| crystal | symmetry | system | functional | remark | result |
|---|---|---|---|---|---|
| 2H-aluminum nitride | - | nearest-neighbor Zn_Al–Y_Al pair, charge -1, atom: Zn with 4 N at 2.01 to 2.02 Å, part of the defect | r2SCAN | - | ground-state Bader charge of Zn 1.06 e |
| tetragonal Ta₄N₃ | I4/mmm, #139 | Zn_Ta, vacancy-ordered rock-salt structure, the lowest of the inequivalent sites | r2SCAN | - | Zn Bader charge 0.60 e; atomic magnetic moment of zinc 0 μB; trace of the relaxation volume tensor -0.4 Å³; closest Zn-N contact 2.26 Å; closest Zn-Ta contact 2.72 Å |
| bare m-HfO₂(001) surface | - | Zn atom (bonded to 2 C, and to 2 O of the surface) of intact adsorbed ZnEt2, coverage 0.95 per nm² | r2SCAN on r2SCAN+rVV10 geometries | the surface is metastable, as it has a lower form | ground-state Bader charge of Zn 1.00 e; atoms-in-molecules (AIM) charge on Zn with the core vacancy present and its charge counted 1.54 e; Bader electron gain ΔN of the adsorbate in response to core ionization (overestimates the transferred charge) 0.24 |
| tetragonal Al₃Ru₂ | I4/mmm, #139 | Zn diffusion by exchange with a vacancy, on Al's site, paired with a vacancy of Al | r2SCAN | - | QTAIM (Bader) net atomic charge of Zn at the saddle point -0.14 e; transition-state zinc magnetic moment 0 μB; V_rel (saddle point) -6.6 Å³; shortest Zn-Al interatomic distance at the saddle point 2.52 Å; shortest Zn-Ru interatomic distance at the saddle point 2.54 Å |